According to r²SCAN+rVV10, the reaction O-SiH2I* + H2O → O-SiH2(OH)* + HI (co-reactant's ligand exchange; following O-H* + SiH2I2 → O-SiH2I* + HI; the grafted Si is bonded to one O of the surface) on OH-covered a-SiO2 with 4.1 OH nm⁻² (1.45 nm² supercell) (remark: not checked against measurements; one patch of a glass that a learned potential made) has an adsorption energy of the reactant before it reacts (negative values mean binding) of -0.55 eV, a ΔE_rxn from the separated reactants to the separated products of -0.30 eV, a reaction energy excluding product desorption (separated reactants to adsorbed products) of -0.68 eV and a desorption energy of the gaseous product of 0.37 eV.
At the RPBE//r²SCAN+rVV10 level, an inhibitor layer of (dimethylamino)trimethylsilane (bound by SiMe3(NMe2) → SiC3H9* + C2H6N*) on O-precovered Ru(0001) (θ = 0.25 ML, hcp hollows, 2×2 structure) (surface cell area 1.76 nm²) (remark: r2SCAN+rVV10 missed its lab check on layers' densities and losses) shows a reaction energy per newly adsorbed molecule as the surface density rises from 0 to 0.6 molecules/nm² of -0.10 eV, a reaction energy per newly adsorbed molecule as the surface density rises from 0.6 to 1.1 molecules/nm² of 0.14 eV and a reaction energy per newly adsorbed molecule as the surface density rises from 1.1 to 1.7 molecules/nm² of 1.75 eV.
According to r²SCAN with semicore states, an O atom (bonded to 2 In and 2 Zn at 1.92 to 2.23 Å) in reduced-density amorphous InGaZnO4 (ρ = 5.53 g cm⁻³) (pristine, quenched model 3) (remark: such values missed their lab check; a learned potential made the glass) has a NQCC C_Q for ¹⁷O of -1.33 MHz.
At the r²SCAN+rVV10 level, a free-standing (011) film of 5 cation layers cut from polar orthorhombic (Pmn21) HfO2 (indexed on a 3.4 × 5.1 × 3.8 Å cell, with 1 × (OH⁻ added on the positive face and H⁺ added on the negative face) per 43 Å² cell, faces named by its polarization as cut) (remark: not checked against measurements; the film left that phase as it relaxed, and what it became depends on the search) shows an avg. cation Bader charge, cation layer no. 1 from positive polar face of 2.63 e, an avg. cation Bader charge, cation layer no. 2 from positive polar face of 2.66 e, an avg. cation Bader charge, cation layer no. 3 from positive polar face of 2.65 e, an avg. cation Bader charge, cation layer no. 4 from positive polar face of 2.66 e and an avg. cation Bader charge, cation layer no. 5 from positive polar face of 2.64 e.
According to ωB97X-D3(BJ), gaseous AsO2(OH)⁺ (doublet, cation of: hydroxodioxoarsenic) has a ZPE of 0.529 eV, a lowest vibrational frequency in the harmonic approximation of 226 cm⁻¹ and a maximum harmonic vibrational wavenumber of 3685 cm⁻¹.
At the a collision-limit estimate on ωB97M(2)//PBE0-D3(BJ) level, the gas-phase reaction Ag(dmae) → Ag + dmae (dmae: 2-dimethylaminoethoxo) (remark: not checked against measurements) shows a log10 of an upper bound on the high-pressure rate constant in s⁻¹ at 200 °C of -7.8, a log10 of an upper bound on the high-pressure rate constant in s⁻¹ at 300 °C of -3.5 and a log10 of an upper bound on the high-pressure rate constant in s⁻¹ at 400 °C of -0.5.
At the r²SCAN+rVV10 level, a free-standing (211) film of 5 cation layers cut from antipolar orthorhombic (Pbca) ZrO2 (indexed on a 10.1 × 5.3 × 5.1 Å cell, with 4 H2O taken up on each face per 91 Å² cell) (remark: not checked against measurements) shows a formation energy relative to monoclinic P21/c bulk and gas-phase H2O at 0 K of 142.9 meV per cation and a relative energy of the parent bulk polymorph, referenced to bulk monoclinic P21/c of 21.0 meV per cation.
According to PBE0-D3(BJ)//ωB97X-D3(BJ), the product-side complex on the gas-phase ligand-exchange pathway from IrF6 + Zn(C2H5)2 to Ir(C2H5)F5 + Zn(C2H5)F (S = 3/2) (remark: not checked against measurements; strong spin-orbit coupling is left out) has an enthalpy minus the summed enthalpies of the isolated reactants, all at 298 K of -340.1 kJ/mol.
According to rev-vdW-DF2//r²SCAN+rVV10, the reaction HCl(g) → HCl(surface, split or whole) on Si(100)-(2×1), with one H on each dimer atom, after adsorbing 3.4 HCl per nm² (1.18 nm² cell) (remark: r2SCAN+rVV10 missed its lab check on metals; a rebuilt layer, which a real surface needn't reach) has a mean reaction energy between zero coverage and this coverage of -0.89 eV and an avg. reaction energy, initial coverage 2.5 nm⁻², final coverage as stated of -0.76 eV.
According to transition-state theory on ωB97M-V//r²SCAN+rVV10, the reaction [C5H9O2]* + Hf(NMe2)4 → NMe2* + [C5H9O2]Hf(NMe2)3 (Hf(NMe2)4 = tetrakis(dimethylamido)hafnium) at a full inhibitor layer of pivalic acid (bound by tBuCOOH + NH2* → C5H9O2* + NH3; 3.4 per nm²) on amorphous Si3N4 with 4.3 NH2 and 4.3 NH per nm² (1.16 nm² cell, gas at 10 Pa) (remark: not checked against measurements; from a constrained structure, not a true saddle; its edge-sharing tetrahedra may be unusually reactive; one patch of a glass that a learned potential made; other bonds change too; the final products' energy is unknown; the slab has a lower form; with estimated vibrations) has a log10 of the net rate per site in s⁻¹ at 150 °C, for this reaction in the absence of competing ones of -66.4, a log10 of the net rate per site in s⁻¹ at 250 °C, for this reaction in the absence of competing ones of -55.0 and a log10 of the net rate per site in s⁻¹ at 350 °C, for this reaction in the absence of competing ones of -47.2.
According to PBE0-D3(BJ), the gas-phase reaction Mo(CO)5(OH2) → Mo(CO)5 + H2O (remark: this method missed its lab check) has an enthalpy of bond dissociation at 298 K of 73.6 kJ/mol and a reaction entropy change at 298 K, 1 bar of 117 J/(mol K).
At the GGA-PBEsol level, Si substituting for Co at the Σ9 (221)[1-10] symmetric tilt grain boundary in fluorite CoSi2 (0.79 solute atoms per nm²) (remark: not checked against measurements) shows a most-stable-site segregation energy, bulk CoSi2 same-site reference, negative when bound of -0.31 eV.
According to RPBE//rev-vdW-DF2, AlH2(EtCp) adsorbed on Al/Ni-terminated NiAl(110) (remark: the same calculation in rev-vdW-DF2 missed its lab check; some starts fell apart, so it may be short-lived) has an adsorption energy (negative values indicate binding) of -1.24 eV and a ΔEf (vs. Al(s), CH4(g), H2(g)) of 7.41 eV.
At the r²SCAN+rVV10 level, an anti-aligned SnSe2 bilayer with a lateral offset midway between those of AbC AcB and AbC BaC stacking (stacking listed bottom to top, anions in uppercase, symmetric dual-gate doping, electronic temperature 300 K, fixed atomic positions) (remark: not checked against measurements) shows an electronic free energy relative to AbC AcB stacking with 3×10¹³ electrons per cm² of 17.28 meV per unit cell.
According to HSE06 ΔSCF on r²SCAN+rVV10 geometries, an F atom (bonded to Al of the surface; accepting an H bond from F, accepting 2 H bonds from N) of reacted F2 (split into HF (with H from the slab, with no bond to the surface) and F (on Al)) on AlN(0001) with NH3 adsorbed on a quarter of the first-layer Al atoms and NH2 on all the others (1.00 nm⁻² coverage) (remark: not checked against measurements; the slab has an unscreened polarization field; other products may be lower) has a F 1s binding energy minus that of F bonded to F in gaseous F2 of -7.23 eV.
According to PBEsol (partly with r²SCAN force constants) + T-matrix and Boltzmann transport, an yttrium dopant on a silicon site (Y_Si) in 4H-carborundum (4H, Si(k) site, q = -1, defect concentration 1×10²⁰ cm⁻³, free-carrier scattering neglected) (remark: the same calculation in r2SCAN missed its lab check on dopants that give free carriers; the defect's scattering is probably a little low; from a small supercell, whose images affect the defect strongly) has a mode-averaged phonon-defect scattering rate at 2 THz with only the interatomic force constants (IFCs) perturbed of 0.60 ns⁻¹, a mode-averaged phonon-defect scattering rate at 3 THz with only the interatomic force constants (IFCs) perturbed of 4.1 ns⁻¹, a mode-averaged phonon-defect scattering rate at 4 THz with only the interatomic force constants (IFCs) perturbed of 25 ns⁻¹, a mode-averaged phonon-defect scattering rate at 6 THz with only the interatomic force constants (IFCs) perturbed of 290 ns⁻¹, a mode-averaged phonon-defect scattering rate at 8 THz with only the interatomic force constants (IFCs) perturbed of 110 ns⁻¹ and a mode-averaged phonon-defect scattering rate at 12 THz with only the interatomic force constants (IFCs) perturbed of 46 ns⁻¹.
At the transition-state theory on r²SCAN+rVV10 level, the reaction Mo(PhEt)2 → C16H19Mo* + H* (by C-H scission; Mo(PhEt)2 = bis(ethylbenzene)molybdenum) at a full inhibitor layer of acetic acid (bound by AcOH → C2H3O* + O* + ½ H2; 3.9 per nm²), less one molecule per cell, on clean molybdenum (110) surface (1.54 nm² supercell, gas pressure 10 Pa) (remark: not checked against measurements; an unconfirmed saddle; assumes that the H is carried off; the adsorbed precursor is ionized, so this holds only at about one per cell; the inhibitors move aside, over an unknown barrier; with estimated vibrations) shows a log10 of the net rate per site in s⁻¹ at 150 °C, for this reaction in the absence of competing ones of 4.2, a log10 of the net rate per site in s⁻¹ at 250 °C, for this reaction in the absence of competing ones of 4.1 and a log10 of the net rate per site in s⁻¹ at 350 °C, for this reaction in the absence of competing ones of 4.1.
According to r²SCAN+rVV10, a slab model of the tetragonal Hf0.5Zr0.5O2 (112) surface (P42/nmc, free-standing, 8 cation layers) (indexed on a 3.6 × 3.6 × 5.2 Å cell, Hf and Zr in alternate planes, with 1 × (3 O replaced by 2 N) on each face per 37 Å² cell) (remark: not checked against measurements; it may have no barrier to the lower form; only metastable) has a mean d(M–N_3c) on the higher-E_vac face of 2.13 Å, a ⟨q_Bader⟩ of N bound to 3 cations at the higher-E_vac surface of -1.75 e, a mean d(M–O_3c) on the higher-E_vac face of 2.10 Å, a ⟨q_Bader⟩ of O bound to 3 cations at the higher-E_vac surface of -1.32 e, a mean d(M–O_4c) on the higher-E_vac face of 2.25 Å and a ⟨q_Bader⟩ of O bound to 4 cations at the higher-E_vac surface of -1.36 e.
According to r²SCAN+rVV10, wurtzite GaN co-doped with Mg (8.33% of cation sites) and Zr (8.33% of cation sites) ((0001) thin film under 0% biaxial strain, one quasirandom Ga40Mg4Zr4N48 supercell) (remark: not checked against measurements) has a thickness-mode electromechanical coupling coefficient kt² of 4.3 %.
According to GGA-PBEsol, Al 5-atom cluster supported on TiN(111) with a complete O layer occupying the next layer of N sites (not reacted with the substrate) (remark: the same calculation in r2SCAN+rVV10 missed its lab check; a larger cell may hold a lower, longer shape; an idealized termination; the flat form isn't level) has an energy of the heaped or upright form less the flat-lying form of -0.23 eV.
At the r²SCAN level, S_Cu at the (111) intrinsic stacking fault in cubic copper (No. 225) shows a Bader charge of S at the site nearest the fault plane of -0.75 e, a distance between sulfur and its closest atom, for S on the site nearest the fault plane of 2.524 Å, a Q_Bader(S), far from the fault of -0.75 e, a nearest-neighbor distance of S far from the fault of 2.557 Å and a relaxation volume far from the fault of 4.0 Å^3.
At the r²SCAN+rVV10 level, a rock-salt MgO supercell with 2 of its 16 Mg atoms replaced by Be (+2% biaxially strained (001) film, modeled by one quasi-random P1 supercell) (remark: not checked against measurements) shows an E(strained) − E(stress-free) of 11.9 meV per formula unit and an average in-plane normal stress (positive in tension) of 5.0 GPa.
At the transition-state theory with Eckart tunneling on PBE0-D3(BJ)//ωB97X-D3(BJ) level, the homogeneous gas-phase protolytic reaction between AlF3 and HCOOH producing Al(HCOO)F2 and HF (remark: the same calculation in ωB97M-V missed its lab check on rates; overstated, as the saddle lies below the reactants; the pair may be trapped as a complex) shows a log₁₀[k∞(100 °C)/(cm³ molec⁻¹ s⁻¹)] of -9.4, a log₁₀[k∞(200 °C)/(cm³ molec⁻¹ s⁻¹)] of -9.6, a log₁₀[k∞(300 °C)/(cm³ molec⁻¹ s⁻¹)] of -10.1 and a log₁₀[k∞(400 °C)/(cm³ molec⁻¹ s⁻¹)] of -10.6.
At the scalar-relativistic CCSD(T) level, a single gas-phase pair of neutral B and K atoms (lowest state found, classical two-body scattering using the repulsive portion of V(R), COM collision energy) (remark: not checked against measurements) shows a diffusion cross-section Q⁽¹⁾ at E = 100 eV of 2.07 Å², a diffusion cross-section Q⁽¹⁾ at E = 300 eV of 1.05 Å², a diffusion cross-section Q⁽¹⁾ at E = 1000 eV of 0.404 Å² and a diffusion cross-section Q⁽¹⁾ at E = 3000 eV of 0.150 Å².